CaFeO2 (space group P-421m)
functional: r²SCAN+U
remark: without LO-TO splitting
highest zone-center phonon frequency: 645 cm⁻¹

zirconium tin carbide MAX phase
functional: r2SCAN
remark: without LO-TO splitting
highest zone-center phonon frequency: 552 cm⁻¹